Computed values

α-cristobalite SiO2(101) with 4.9 NH2 per nm², reaction N-H* + RuO4 → N-RuO3(OH)*, 1.63 nm² cell, gas at 10 Pa | transition-state theory on r2SCAN+rVV10 (remark: this method missed its lab check on sticking probabilities; the product can fall back, so it assumes a further step that takes 1 s; the slab has a lower form; the surface is metastable, as it has a lower form) | log₁₀ of the net reaction rate per surface site (s⁻¹) at 150 °C, side reactions ignored: -17.6 | log₁₀ of the net reaction rate per surface site (s⁻¹) at 250 °C, side reactions ignored: -16.7 | log₁₀ of the net reaction rate per surface site (s⁻¹) at 350 °C, side reactions ignored: -16.1 | log₁₀ of the net reaction rate per surface site (s⁻¹) at 450 °C, side reactions ignored: -15.6